Calculations on the band of the symmetric Si-H stretch of SiH2 bonded to Cl and Si (one mode per cell) at the reacting site after the step SiH2Cl2(g) → SiH2Cl* + Cl* (at an adatom and the nearest rest atom (bare Si and bare Si)) on clean Si(111)-2×2 with adatoms (supercell cross-section 1.5 nm²) with rev-vdW-DF2 (remark: the product may have lower forms) yield a ν̃_harm of 2125 cm⁻¹.